r²SCAN gives the (10-10) surface of D019 WIr3 (P63/mmc) (ending in 2 Ir over WIr) a surface relaxation Δz of the outer Ir atoms (relative to the slab center, outward positive) of -0.12 Å.

r2SCAN+U gives the (11-20) face of rhombohedral TiNb3O6 (R-3) (outermost layer O, subsurface O (out of NbO2), NbO (out of NbO2) and NbO) a surface relaxation Δz of the outer O atoms (relative to the slab center, outward positive) of -0.14 Å.